Computed values

ordered Hf<sub>0.5</sub>Ti<sub>1.5</sub>Al (P-3m1)
functional: PBEsol
stiffness matrix element C33: 217.2 GPa
stiffness matrix element C44: 71.11 GPa
ν<sub>VRH</sub>: 0.257
polycrystalline longitudinal sound velocity: 5.887 km/s
polycrystalline transverse sound velocity: 3.368 km/s
Debye temperature from elastic constants: 434.2 K

Mg<sub>2</sub>AuRh (P4/mmm)
functional: HISS+SOC
remark: doubtful
mean magnitude of the group velocity on the Fermi surface: 7.617 10⁵ m/s